| Formula | Symmetry | Functional | Mean density of states in a window of roughly ±0.4 eV centred on EF [states/eV per atom] |
|---|---|---|---|
| intermetallic La5Cu | P4/mmm, #123 | rVV10 | 1.518 |
| VCuAs | P4/nmm | LDA | 0.592 |
| Ta4Ti4Se3S | I4mm, #107 | HSEsol | 0.398 |
| hafnium molybdenum platinum sulfide (HfMo2PtS8) | C2/m, #12 | HSE06 | 0.345 |